Simulation summary

Mo2Se3Te in P3m1, +1.6% biaxial strain in the (0001) plane by rev-vdW-DF2 → out-of-plane strain normal to (0001) -0.766 %